Computed values

crystal & space group & case & theory & remark & result \\
\hline
Ba$_3$As$_2$O$_8$ & R$\bar{3}$m, no. 166 & P substitutional on O (2-fold site), 1 in 16 & HSE06 & doubtful: differences from other cells or methods may come from unequal k-meshes, smearings or other settings & largest local magnetic moment (spin contribution) 0.357 μ_B \\
CdSnAsSb & Cc & (010) surface, 17.9 Å film & PBEsol+D3(BJ) & doubtful: it includes the strain energy of another functional's geometry & surface energy 0.71 J/m² \\
CaAl$_2$Se$_4$ & I422, no. 97 & - & PET-MAD-S 1.6 (machine-learned potential) & - & elastic stiffness coefficient c$_{44}$ 24.84 GPa; Voigt-Reuss-Hill Poisson ratio ν$_{VRH}$ 0.288; polycrystalline longitudinal elastic wave velocity v$_l$ 4.173 km/s; S-wave velocity of the polycrystalline material 2.278 km/s; Debye temperature Θ$_D$ from the average sound velocity 257.6 K \\
Ga$_3$PAsSb & Pmn2$_1$, no. 31 & Be substitutional on Ga (next to 1 As, 2 P and 1 Sb), 1 in 12 & LDA & doubtful: it includes the strain energy of another functional's geometry & substitution energy 0.41 eV \\